Simulation summary

Q: What does G0W0 from r2SCAN, before the exciton give for LuAlF6 (R-3)?
A: The computed fundamental gap from G0W0 without electron–hole interaction is 12.26 eV.

Q: What does r2SCAN meta-GGA give for AuGaAl (F-43m)?
A: The density is 8.90 g/cm³, the formation energy ΔE_cp relative to the most competing phases is 3 meV per atom, the cohesive energy per atom is 3.64 eV atom⁻¹ and the DOS at E_F is 0.28 per eV per atom.